1. La2VAlO6 [P4/mmm]: GGA-PBE average DOS within approximately ±0.2 eV of the Fermi level 0.216 states/eV per atom, spin polarization ratio near the Fermi energy 83.08 %, largest atomic spin magnetic moment 1.534 μ_B
2. ZrTaVSi6 [P2]: RPBE average DOS within approximately ±0.2 eV of the Fermi level 0.268 states/eV per atom